When SnGe3O8 [P3221] is calculated with DFT-r2SCAN, the crystal density is 4.47 g/cm³, the energy above the convex hull of competing phases is 145 meV per atom and the cohesive energy is 4.82 eV per atom.
When SrCo2(AsO4)2 [P-1] is calculated with r²SCAN+U, the crystal density is 4.81 g/cm³ and the energy above the convex hull of competing phases is -10 meV per atom.
We ran r²SCAN+rVV10 on Bi3SbSe6 [P2_1/m] and found that its crystal density is 7.20 g/cm³, its energy above the convex hull of competing phases is 9 meV per atom and its cohesive energy is 3.06 eV per atom.
When Mn2SiO4 (Pnma) is measured, the density is 4.128 g/cm³ (olivine, 298 K, X-ray). When Mn2SiO4 olivine is calculated with DFT-r2SCAN, the crystal density is 4.17 g/cm³, the energy above the convex hull of competing phases is -12 meV per atom and the cohesive energy is 5.63 eV per atom.
When Li3Bi5(PO4)6 [P1] is calculated with r²SCAN+rVV10, the crystal density is 5.44 g/cm³, the energy above the convex hull of competing phases is 54 meV per atom and the cohesive energy is 5.02 eV per atom.
We ran DFT-r2SCAN on Zr2CSb [P6_3/mmc] and found that its crystal density is 7.28 g/cm³, its energy above the convex hull of competing phases is 13 meV per atom, its cohesive energy is 6.29 eV per atom and its electronic DOS g(EF) is 0.50 per eV per atom.
We ran DFT-r2SCAN on Hf2Ti3C4 [C2/m] and found that its crystal density is 8.17 g/cm³, its energy above the convex hull of competing phases is 23 meV per atom, its cohesive energy is 7.33 eV per atom and its electronic DOS g(EF) is 0.33 per eV per atom.
In the lab, CaWO4 (I41/a) shows a density of 6.1 g/cm³ (scheelite, specific gravity). We ran r²SCAN+rVV10 on scheelite CaWO4 and found that its crystal density is 6.24 g/cm³, its energy above the convex hull of competing phases is -130 meV per atom and its cohesive energy is 6.56 eV per atom.
Experimentally, CoNb2O6 (Pbcn) has a density of 5.56 g/cm³. We ran DFT-r2SCAN on CoNb2O6 [P4_2/mnm] and found that its crystal density is 5.52 g/cm³, its energy above the convex hull of competing phases is 21 meV per atom and its cohesive energy is 6.37 eV per atom.
We ran r²SCAN+rVV10 on Nb6PtGe [Pm-3] and found that its crystal density is 10.05 g/cm³, its energy above the convex hull of competing phases is 62 meV per atom, its cohesive energy is 6.73 eV per atom and its electronic DOS g(EF) is 1.21 per eV per atom.
We ran r²SCAN+rVV10 on BaRhPb [C2/m] and found that its crystal density is 8.71 g/cm³, its energy above the convex hull of competing phases is -8 meV per atom, its cohesive energy is 4.25 eV per atom and its electronic DOS g(EF) is 0.50 per eV per atom.
When Al2SnTe [I-42d] is calculated with DFT-r2SCAN, the crystal density is 4.11 g/cm³, the energy above the convex hull of competing phases is 78 meV per atom and the cohesive energy is 3.34 eV per atom.
When RbBa2Bi2O7 [I4/mmm] is calculated with DFT-r2SCAN, the crystal density is 7.21 g/cm³, the energy above the convex hull of competing phases is 15 meV per atom, the cohesive energy is 4.32 eV per atom and the electronic DOS g(EF) is 0.10 per eV per atom.
When LiRa3Zr5Ta3O21 [Cmc21] is calculated with DFT-r2SCAN, the crystal density is 7.08 g/cm³, the energy above the convex hull of competing phases is 19 meV per atom and the cohesive energy is 6.98 eV per atom.
We ran DFT-r2SCAN on Y4Ni2GaGe4 [C2/m] and found that its crystal density is 6.50 g/cm³, its energy above the convex hull of competing phases is 12 meV per atom, its cohesive energy is 4.86 eV per atom and its electronic DOS g(EF) is 0.32 per eV per atom.
When Sc2Hf3Ge4 [P2_1/c] is calculated with DFT-r2SCAN, the crystal density is 8.82 g/cm³, the energy above the convex hull of competing phases is -4 meV per atom, the cohesive energy is 5.57 eV per atom and the electronic DOS g(EF) is 0.57 per eV per atom.
As measured, MgTe (P63mc) has a density of 3.86 g/cm³ (wurtzite, calculated density). As measured, MgTe (phase not stated) has a cohesive energy of 571 kJ/mol (heats of formation). We ran r²SCAN+rVV10 on wurtzite MgTe [P6_3mc] and found that its crystal density is 3.77 g/cm³, its energy above the convex hull of competing phases is -493 meV per atom and its cohesive energy is 3.19 eV per atom.
When VWNi6 [Pmm2] is calculated with DFT-r2SCAN, the crystal density is 10.86 g/cm³, the energy above the convex hull of competing phases is 1 meV per atom, the cohesive energy is 5.20 eV per atom and the electronic DOS g(EF) is 0.65 per eV per atom.
We ran DFT-r2SCAN on ScFeB4 [Pbam] and found that its crystal density is 4.66 g/cm³, its energy above the convex hull of competing phases is -21 meV per atom, its cohesive energy is 6.21 eV per atom and its electronic DOS g(EF) is 0.25 per eV per atom.
When Sc4GeTe3 [R3m] is calculated with r²SCAN+rVV10, the crystal density is 5.45 g/cm³, the energy above the convex hull of competing phases is 14 meV per atom, the cohesive energy is 4.84 eV per atom and the electronic DOS g(EF) is 0.48 per eV per atom.
When Fe3Ge [Fm-3m] is calculated with DFT-r2SCAN, the crystal density is 8.38 g/cm³, the energy above the convex hull of competing phases is 65 meV per atom, the cohesive energy is 4.48 eV per atom and the electronic DOS g(EF) is 0.71 per eV per atom.
We ran DFT-r2SCAN on CaHfBr6 [P-31m] and found that its crystal density is 3.92 g/cm³, its energy above the convex hull of competing phases is 32 meV per atom and its cohesive energy is 3.90 eV per atom.
We ran DFT-r2SCAN on Ba12PtAu6 [R-3] and found that its crystal density is 6.08 g/cm³, its energy above the convex hull of competing phases is 21 meV per atom, its cohesive energy is 3.29 eV per atom and its electronic DOS g(EF) is 0.78 per eV per atom.
When Ca3Fe2Hf2SiO12 [I41/acd] is calculated with r²SCAN+U, the crystal density is 5.38 g/cm³ and the energy above the convex hull of competing phases is -9 meV per atom.
We ran DFT-r2SCAN on Sc2BiTe [Pbcm] and found that its crystal density is 6.62 g/cm³, its energy above the convex hull of competing phases is -17 meV per atom, its cohesive energy is 4.26 eV per atom and its electronic DOS g(EF) is 0.50 per eV per atom.
In the lab, VC (Fm-3m) shows a density of 5.77 g/cm³ (specific gravity) and a cohesive energy of 6.875 eV per atom (NaCl type). We ran DFT-r2SCAN on rock-salt VC and found that its crystal density is 5.87 g/cm³, its energy above the convex hull of competing phases is 72 meV per atom, its cohesive energy is 6.68 eV per atom and its electronic DOS g(EF) is 0.54 per eV per atom.
In the lab, NdScO3 (Pnma) shows a density of 6.122 g/cm³ (perovskite, from unit-cell volume). We ran PBE0 on orthorhombic perovskite NdScO3 and found that its crystal density is 6.10 g/cm³ and its energy above the convex hull of competing phases is -31 meV per atom.
We ran DFT-r2SCAN on CuAl2S4 [Fd-3m] and found that its crystal density is 3.36 g/cm³, its energy above the convex hull of competing phases is 47 meV per atom, its cohesive energy is 4.23 eV per atom and its electronic DOS g(EF) is 0.53 per eV per atom.
When SnTe (Fm-3m) is measured, the density is 6.48 g/cm³ and the cohesive energy is 568 kJ/mol, or 2.94 eV per atom (heats of formation). We ran r²SCAN+rVV10 on SnTe [R3m] and found that its crystal density is 6.40 g/cm³, its energy above the convex hull of competing phases is -40 meV per atom and its cohesive energy is 3.27 eV per atom.
We ran r²SCAN+rVV10 on SrPdTeO6 [P312] and found that its crystal density is 5.55 g/cm³, its energy above the convex hull of competing phases is -61 meV per atom and its cohesive energy is 4.45 eV per atom.
Experimentally, BeSe (F-43m) has a cohesive energy of 725 kJ/mol (heats of formation). Experimentally, BeSe (sphalerite, F-43m) has a density of 4.315 g/cm³. We ran DFT-r2SCAN on NiAs-type BeSe and found that its crystal density is 4.92 g/cm³, its energy above the convex hull of competing phases is 565 meV per atom and its cohesive energy is 3.54 eV per atom.
When Sc3SnB [Pm-3m] is calculated with r²SCAN+rVV10, the crystal density is 4.41 g/cm³, the energy above the convex hull of competing phases is -3 meV per atom, the cohesive energy is 5.18 eV per atom and the electronic DOS g(EF) is 0.24 per eV per atom.